Calculated properties

formula & case & functional & remark & net Hf growth per cycle at 400 °C [atoms/nm²] & net Si growth per cycle at 400 °C [atoms/nm²] \\
\hline
thermal ALD of HfSi on Si-terminated HfSi(210) (axes b < c < a) from Hf(CH3O)(MeCp)2(CH3), then SiH2Cl2 & doses: 10 Pa for 2 s then 100 Pa for 10 s, with 5 s purges & a mean-field microkinetic model on r²SCAN+rVV10//rev-vdW-DF2 (worse than guessing on published processes) & this model missed its lab check; the model has no sink for the precursor's carbon, so any that stays limits growth; no growth of HfSi, with solid SiC favoured; that may be false, as this functional puts deposition too far uphill & 0.00 & 0.00 \\